Zr3NbAl2C2 (space group P3m1)
functional: PBEsol+DMFT
largest lasting moment of a d shell in the paramagnet: 0.059 μB
largest instantaneous moment of a d shell: 1.696 μB
mass enhancement of the quasiparticles: 1.028